DFT results

formula, symmetry, system, theory, theoretical electronic band gap [eV]
ordered W0.5Mo0.5Se0.5Te1.5, P3m1, ε_biax = -2.4% in the (0001) plane, rev-vdW-DF2, 0.62